Calculated properties

According to ωB97M-V//r²SCAN+rVV10, the reaction HfCl2* + 2 F* → Hf vacancy + HfF2Cl2(g) at a top Hf atom (originally bonded to 5 F and 1 O) on am-HfO2 with 6.7 F per nm² of surface (1.19 nm² cell) (remark: not checked against measurements; a state may be metastable; one patch of a glass that a learned potential made; the surface is metastable, as it has a lower form) has a desorption energy of the etching product of 4.49 eV. According to rev-vdW-DF2//r²SCAN+rVV10, the reaction Ga* + 3 F* → Ga vacancy + GaF3(g) at a top Ga atom (originally bonded to 5 F) on fivefold-coordinated site on GaF3(01-12) (2.01 nm² cell) (remark: not checked against measurements) has a desorption energy of the etching product of 3.73 eV. According to RPBE//r²SCAN+rVV10, the reaction Mg(acnac)* + Cl* → Mg vacancy + MgCl(acnac)(g) (acnac = 4-iminopent-2-en-2-olate) at a top Mg atom (originally bonded to 5 Cl) on (10-14) MgCl2 surface (1.56 nm² cell) (remark: not checked against measurements) has a desorption energy of the etching product of 1.12 eV. According to rev-vdW-DF2//r²SCAN+rVV10, the reaction Al(CO)* + 3 F* → AlF3(CO)(g) at the added Al atom (originally bonded to 5 F) on alpha-AlF3 (01-12) slab with one surplus AlF3 formula unit on the surface (1.92 nm² cell) (remark: not checked against measurements; a state may be metastable) has a desorption energy of the etching product of 2.22 eV. At the RPBE//r²SCAN+rVV10 level, the reaction Hf(acac)4* → Hf vacancy + Hf(acac)4(g) at a top Hf atom (originally bonded to 6 F) on (100) HfF4 surface (1.52 nm² cell) (remark: not checked against measurements; a state may be metastable; crowded by its periodic images) shows a desorption energy of the etching product of -2.69 eV. At the rev-vdW-DF2//r²SCAN+rVV10 level, the reaction ZnCl2(DME)* + 2 H* (on O) → Zn vacancy holding 2 H + ZnCl2(DME)(g) (DME = 1,2-dimethoxyethane) at a top Zn atom (originally bonded to 3 O) on bare wurtzite ZnO(10-10) (1.34 nm² cell) (remark: not checked against measurements; a state may be metastable) shows a desorption energy of the etching product of 2.74 eV. At the RPBE//r²SCAN+rVV10 level, the reaction Ni(C2H5)2* → Ni vacancy + Ni(C2H5)2(g) at a top Ni atom (originally bonded to 5 Cl) on (10-14) NiCl2 surface (1.44 nm² cell) (remark: not checked against measurements; includes a rearrangement of the surface; its electronic state is in doubt) shows a desorption energy of the etching product of 0.66 eV. At the ωB97M-V//r²SCAN+rVV10 level, the reaction Zr(HCOO)2* + 2 F* → Zr vacancy + ZrF2(HCOO)2(g) at a top Zr atom (originally bonded to 6 F) on (-111) crystal plane of beta-phase ZrF4, as a surface (1.80 nm² cell) (remark: not checked against measurements) shows a desorption energy of the etching product of 3.00 eV. According to r²SCAN+rVV10, the reaction In(acac)3* → In vacancy + In(acac)3(g) at a top In atom (originally bonded to 6 F) on (01-12) InF3 surface (1.17 nm² cell) (remark: not checked against measurements; a state may be metastable; crowded by its periodic images) has a desorption energy of the etching product of 2.86 eV. According to RPBE//r²SCAN+rVV10, the reaction Ga(PEt3)* + 3 F* → Ga vacancy + GaF3(PEt3)(g) at a top Ga atom (originally bonded to 3 F and 2 O) on fluorinated β-Ga2O3(010) with 11.6 F/nm² (1.37 nm² cell) (remark: not checked against measurements; the surface is metastable, as it has a lower form) has a desorption energy of the etching product of 1.81 eV. At the HSE06-D3(BJ)//r²SCAN+rVV10 level, the reaction In(py)* + 3 F* → In vacancy + InF3(py)(g) (py = pyridine) at a top In atom (originally bonded to 3 O and 3 F) on F-covered bixbyite In2O3(111) with 3.4 F atoms per nm² (1.78 nm² cell) (remark: not checked against measurements; a state may be metastable) shows a desorption energy of the etching product of 5.26 eV. According to ωB97M-V//r²SCAN+rVV10, the reaction Y(CH3)2* + F* → Y vacancy + YF(CH3)2(g) at a top Y atom (originally bonded to 3 O and 3 F) on F-covered bixbyite Y2O3(111) with 3.1 F atoms per nm² (1.94 nm² cell) (remark: not checked against measurements; a state may be metastable) has a desorption energy of the etching product of 8.45 eV.